Calculated properties

compound & system & method & remark & result \\
\hline
wurtzite-type AlN doped with titanium on 2.08% of the cation sites and carbon on 2.08% of the anion sites & fully relaxed Al$_{47}$TiCN$_{47}$ supercell, one special quasi-random structure & r²SCAN+rVV10 & - & Q$_{Bader}$(Al), mean 2.50 e; Q$_{Bader}$(Ti), mean 1.95 e; Q$_{Bader}$(N), mean -2.49 e; Q$_{Bader}$(C), mean -2.59 e \\
Al$_{0.67}$Sc$_{0.33}$N in the flat-layer P6_3/mmc-type hexagonal structure (planarity imposed), 8.33% of cation sites occupied by La & film constrained in plane to the (0001) net of the wurtzite phase, equibiaxial strain -2%, alloy modeled by one Al$_{28}$Sc$_{16}$La$_4$N$_{48}$ SQS & r²SCAN+rVV10 & - & Q$_{Bader}$(Al), mean 2.50 e; Q$_{Bader}$(Sc), mean 1.84 e; Q$_{Bader}$(La), mean 1.71 e; Q$_{Bader}$(N), mean -2.21 e \\
zinc blende Al0.75Sc0.25N with B on 12.5% of the cation sites & stress-free, one quasi-random Al30Sc12B6N48 cell & r²SCAN+rVV10 & - & Q$_{Bader}$(Al), mean 2.48 e; Q$_{Bader}$(Sc), mean 1.88 e; Q$_{Bader}$(B), mean 2.21 e; Q$_{Bader}$(N), mean -2.30 e \\
AlN in the flat-layer P6_3/mmc-type hexagonal structure (planarity imposed), 29.2% of cation sites occupied by Sc & fully relaxed Al$_{34}$Sc$_{14}$N$_{48}$ supercell, one special quasi-random structure & r²SCAN+rVV10 & - & Q$_{Bader}$(Al), mean 2.51 e; Q$_{Bader}$(Sc), mean 1.88 e; Q$_{Bader}$(N), mean -2.33 e \\
Pca2₁ ZrO$_2$ with 6.25% Al on cation sites, compensated by vacancies on 1.56% of O sites & ε$_{xx}$ = ε$_{yy}$ = -1% referred to the polar phase's (111) plane, this phase's own lowest-energy orientation, one SQS realization, Zr$_{30}$Al$_2$O$_{63}$ & r²SCAN+rVV10 & the best-oriented polar phase is strongly distorted & Q$_{Bader}$(Al), mean 2.59 e; Q$_{Bader}$(Zr), mean 2.69 e; Q$_{Bader}$(O), mean -1.36 e \\
zb-AlN:Ge with Ge on 12.5% of cation sites and compensating cation vacancies on 4.17% & fully relaxed Al$_{40}$Ge$_6$N$_{48}$ supercell, one special quasi-random structure & r²SCAN+rVV10 & - & Q$_{Bader}$(Al), mean 2.49 e; Q$_{Bader}$(Ge), mean 2.06 e; Q$_{Bader}$(N), mean -2.33 e \\
rock salt AlN with Zn on 25% of the cation sites and W on 8.33% of the cation sites & stress-free, one quasi-random Al32Zn12W4N48 cell & r²SCAN+rVV10 & - & Q$_{Bader}$(Al), mean 2.54 e; Q$_{Bader}$(Zn), mean 1.21 e; Q$_{Bader}$(W), mean 2.64 e; Q$_{Bader}$(N), mean -2.21 e \\
rs-Al$_{0.67}$Sc$_{0.33}$N doped with 8.33 cation% Mg and 8.33 anion% O & fully relaxed Al$_{28}$Sc$_{16}$Mg$_4$N$_{44}$O$_4$ supercell, one special quasi-random structure & r²SCAN+rVV10 & - & Q$_{Bader}$(Al), mean 2.52 e; Q$_{Bader}$(Sc), mean 1.90 e; Q$_{Bader}$(Mg), mean 1.72 e; Q$_{Bader}$(O), mean -1.64 e; Q$_{Bader}$(N), mean -2.30 e \\
wurtzite-type AlN doped with zinc on 8.33% of the cation sites and oxygen on 8.33% of the anion sites & fully relaxed Al$_{44}$Zn$_4$N$_{44}$O$_4$ supercell, one special quasi-random structure & r²SCAN+rVV10 & - & Q$_{Bader}$(Al), mean 2.50 e; Q$_{Bader}$(Zn), mean 1.12 e; Q$_{Bader}$(N), mean -2.45 e; Q$_{Bader}$(O), mean -1.70 e \\
Pca2₁ Hf$_{0.5}$Zr$_{0.5}$O$_2$ with 6.25% Al on cation sites, compensated by vacancies on 1.56% of O sites & fully relaxed Hf$_{15}$Zr$_{15}$Al$_2$O$_{63}$ supercell, one special quasi-random structure & r²SCAN+rVV10 & - & Q$_{Bader}$(Al), mean 2.59 e; Q$_{Bader}$(Hf), mean 2.73 e; Q$_{Bader}$(Zr), mean 2.69 e; Q$_{Bader}$(O), mean -1.37 e \\
gadolinium-doped AlN, rocksalt phase, doping level 16.7% of cation sites & fully relaxed Al$_{40}$Gd$_8$N$_{48}$ supercell, one special quasi-random structure & r²SCAN+rVV10 & - & Q$_{Bader}$(Al), mean 2.51 e; Q$_{Bader}$(Gd), mean 1.89 e; Q$_{Bader}$(N), mean -2.41 e \\